First-principles data

SiTeY2 in No. 141, in the unit cell of Y2SiSe by HSE -> density of states within about 0.2 eV of the Fermi level 0.117 states/eV per atom
Hg3Se4Zn in No. 160, (11-20) biaxial strain, ε = -1% by Stillinger-Weber (force field) -> volume 26.3 Å³ per atom
L12 PtPd3 in Pm-3m by HSE (remark: without LO-TO splitting) -> top optical phonon 221 cm⁻¹
HfRuIrAl in F-43m, +2% uniaxial strain along [111] by HSEsol -> computed band gap 0.51 eV